zinc-blende GaAs in F-43m, B on Ga's site next to a vacancy of Ga, charge 0, spin 3/2, about Cs symmetry, nucleus: As with 1 B at 2.16 Å and 3 Ga at 2.49 Å, 3.47 Å from the atom with the most spin by DD-PBE0 on HSE06 geometries (remark: the ground state is unsure) -> quadrupole coupling constant e²qQ/h of ⁷⁵As 36.1 MHz, spin-up minus spin-down electron count in the atom's Voronoi cell 0.041 electrons